Within r²SCAN, orthorhombic DyNi2Si (Pnma, orthorhombic) is found to have a shear modulus μ of 60 GPa and an E-modulus of 157 GPa. MoNiP (P-62m) was studied in r²SCAN, where its shear modulus μ equals 101 GPa and its E-modulus equals 267 GPa. Within r²SCAN, trigonal Cu2Mg11S12 (P-3m1, trigonal) is found to have a shear modulus μ of 47 GPa and an E-modulus of 117 GPa. tetragonal SrGe2As2 (P4_2mc, tetragonal) was studied in r²SCAN, where its shear modulus μ equals 28 GPa and its E-modulus equals 71 GPa. Ba2BN2F (Pnma) was studied in r²SCAN, where its shear modulus μ equals 16 GPa and its E-modulus equals 44 GPa. Within r2SCAN+rVV10, eta-Mn3N2 is found to have a shear modulus μ of 97 GPa and an E-modulus of 235 GPa. Within r²SCAN, trigonal Ca4Au2O9 (P-3c1, trigonal) is found to have a shear modulus μ of 41 GPa and an E-modulus of 111 GPa. Within r²SCAN, hexagonal Zr6Re6AlSi5 (P-6, hexagonal) is found to have a shear modulus μ of 131 GPa and an E-modulus of 327 GPa. Within r²SCAN, tetragonal InGaZr2Te2 (P-4m2, tetragonal) is found to have a shear modulus μ of 53 GPa and an E-modulus of 133 GPa. hexagonal CsBeP (P6_3/mmc, hexagonal) was studied in r²SCAN, where its shear modulus μ equals 34 GPa and its E-modulus equals 81 GPa. tetragonal Hf9HgSn2 (P4_2/mmc, tetragonal) was studied in r²SCAN, where its shear modulus μ equals 60 GPa and its E-modulus equals 153 GPa. Within r²SCAN, monoclinic GeSi2O6 (C2, monoclinic) is found to have a shear modulus μ of 38 GPa and an E-modulus of 88 GPa. cubic Ta4Ni2O (Fd-3m, cubic) was studied in r²SCAN, where its shear modulus μ equals 115 GPa and its E-modulus equals 299 GPa. Within r²SCAN, ThIn3 (Pm-3m) is found to have a shear modulus μ of 36 GPa and an E-modulus of 92 GPa. Within r²SCAN, trigonal TaNiB (P-3m1, trigonal) is found to have a shear modulus μ of 85 GPa and an E-modulus of 224 GPa. hexagonal Hf5ZrTi3 (P6_3/mcm, hexagonal) was studied in r²SCAN, where its shear modulus μ equals 61 GPa and its E-modulus equals 152 GPa.